Formula & Space group & Case & Theory & Remark & Result \\
\hline
Na2SiTeO6 & R3, No. 146 & - & DD-RSH-CAM+SOC & - & calculated direct band gap 7.746 eV \\
Ga7P3As3Sb & R3m & +1.2% uniaxial strain along [0001] & DFT (r2SCAN) & doubtful: the gap is so narrow that the bands may be crossed or inverted & calculated direct band gap 0.108 eV \\
Rb2NaAlF6 & Fm-3m, No. 225 & constrained to the K2NaAlF6 lattice & HSE06@PBE & - & calculated direct band gap 10.02 eV \\
Ca2HgZnS4 & R3m, No. 160 & - & GW (G0W0@HSE06) & - & calculated direct band gap 2.357 eV \\
GaAl3P3As & Pmm2 & - & hybrid DFT (HSE06) & - & calculated direct band gap 2.206 eV \\
Ga2BAs3 & I-4m2 & -1.5% biaxial strain in the (001) plane & HSE12 & - & calculated direct band gap 1.629 eV \\
RbAlC2O6 & R-3, No. 148 & - & hybrid DFT (HSE06) & - & calculated direct band gap 7.005 eV; shear modulus (VRH average) 35.92 GPa; modulus of elasticity (Hill average) 90.68 GPa; C11 184.8 GPa; C12 32.05 GPa; C13 35.73 GPa \\
SrHfV2O8 & P-3m1, No. 164 & - & DFT-PBEsol & - & calculated direct band gap 3.129 eV \\